DFT results

Compound & Case & Method & Remark & ¹⁷O Fermi contact term [MHz] & Smallest-magnitude principal value of the ¹⁷O hyperfine tensor [MHz] & ¹⁷O hyperfine principal value (intermediate in magnitude) [MHz] & Largest-magnitude principal value of the ¹⁷O hyperfine tensor [MHz] \\
\hline
InGaZnO$_4$ in a low-density amorphous state at 5.53 g/cm³ & O atom (neighbours In at 2.07 Å (which has 5 O), In at 2.13 Å (6 O), In at 2.18 Å (6 O); 2.93 Å from the defect) at an O vacancy (charge +1; the missing O was bonded to 3 In and 1 Ga; nearest metals Ga at 1.8 Å, In at 2.3 Å, In at 2.5 Å, In at 2.7 Å and Ga at 3.3 Å) & HSE06 on r2SCAN geometries & not checked against measurements; a learned potential made the glass; this form is never the stable one in HSE06 & -65.8 & -55.2 & -56.3 & -86.1 \\